Computed values

With DFT-HSE06, we obtain for LaEr2NC2 in P-3m1 a density of states within about 0.2 eV of the Fermi level of 0.350 states/eV per atom, a spin polarisation near the Fermi level of -96.99 % and a largest spin moment on one atom of 3.030 μB. Calculations on Sr3Sc4O9 in R-3, #148 with rigid-ion Morse (force field) yield an elastic constant C44 of 55.35 GPa, a Poisson's ratio (Hill average) of 0.288, a longitudinal speed of sound in a polycrystal of 7.152 km/s, a transverse speed of sound in a polycrystal of 3.901 km/s and an elastic Debye temperature of 537.8 K. With MS2, we obtain for NiAl in P6_3/mmc, #194 a density of states within about 0.2 eV of the Fermi level of 0.347 states/eV per atom and a mean Fermi velocity of 7.637 10⁵ m/s. With vdW-DF-C09, we obtain for MgCdInBi in Pmmm, #47 (-2.4% [001] uniaxial strain) (remark: doubtful: the differences between the cells may be largely numerical noise or rounding; without LO-TO splitting) a highest zone-center phonon of 180 cm-1. Calculations on Pd3O8 in R-3, #148 with SevenNet-l3i5 (machine-learned potential) yield a bulk modulus of 92 GPa. Calculations on Cu2CdSiS2Te2 in Fmm2 with DFT-r2SCAN yield a formation energy of -0.39 eV/atom. Calculations on Cd3ZnS3Se in Pm, #6 with DFT-r2SCAN yield a volume of 24.6 Å³/atom. Calculations on InAuSn in I4/mmm, #139 with DFT-HSE06 yield a volume of 23.4 Å³/atom.